{"compound": "Y₂CoMnO₆", "space_group": "R3̄, #148", "method": "WC", "net spin moment [Bohr magnetons per atom]": 0.40}
{"compound": "TiSiO4", "space_group": "I41/a", "system": "+1.5% uniaxial strain along [110]", "method": "HSE06", "calculated E_gap [eV]": 4.09}
{"compound": "VW₂S₆", "space_group": "Cm, #8", "system": "lattice parameters set to TaW₂S₆ values", "method": "r²SCAN+D3(BJ)", "nearest-neighbor distance averaged over all atoms [Å]": 2.386, "mean distance d_avg of the 6 nearest atoms from the V site [Å]": 2.367}
{"compound": "ScTiPbN", "space_group": "P-3m1", "system": "P-3m1 order with 17% unlike pairs", "method": "r²SCAN", "calculated E_gap [eV]": 0.00}
{"compound": "Ac₂SeTeCl₂", "space_group": "P3̄m1, #164", "method": "r²SCAN", "elastic stiffness coefficient c13 [GPa]": 35.39, "elastic stiffness coefficient c33 [GPa]": 51.01, "elastic stiffness coefficient c44 [GPa]": 21.89, "Poisson's ratio from the Hill-averaged bulk and shear moduli": 0.427}
{"compound": "TiRuAl₂", "space_group": "F4̄3m, #216", "system": "(111)-plane biaxial strain: +2.25%", "method": "HSE06", "a [Å]": 6.160, "calculated density [g/cm3]": 5.770, "nearest-neighbor distance averaged over all atoms [Å]": 2.596, "d_min(Ti–first shell) [Å]": 2.581, "longest Ti bond length in the first coordination shell [Å]": 2.696, "lattice strain Δd/d0 of the (111) planes [%]": -1.091}
{"compound": "CrNbCN", "space_group": "P4/mmm, #123", "system": "under biaxial strain of +2.4% in the (001) plane, other dimensions fixed", "method": "PBEsol", "electronic density of states near the Fermi level (within about 0.4 eV) [states/eV per atom]": 0.377, "maximum local spin moment [Bohr magnetons]": 2.471, "total energy per atom referenced to zero strain [meV/atom]": 21.50, "average in-plane normal stress (+ tensile, − compressive) [GPa]": 13.90}
{"compound": "MgMnIrPt", "space_group": "F4̄3m, #216", "method": "HSE06", "remark": "not the ground state", "volume per atom [A^3/atom]": 14.9}
{"compound": "BaCuZn3", "space_group": "Pm-3m", "method": "HSE06", "calculated E_gap [eV]": 0.00}
{"compound": "Y4SnAsS2", "space_group": "P2/m", "method": "r²SCAN", "Debye temperature from elastic constants [K]": 347.2}
{"compound": "Zn2Ga3AlO8", "space_group": "R-3m", "method": "HSEsol", "calculated smallest direct gap [eV]": 4.743}
{"compound": "Cu₂ZnGa₂S₅", "space_group": "Cm, #8", "system": "(010)-plane biaxial strain: +2.4%", "method": "SevenNet-l3i5 (machine-learned potential)", "total energy per atom referenced to zero strain [meV/atom]": 8.596, "average in-plane normal stress (+ tensile, − compressive) [GPa]": 2.912}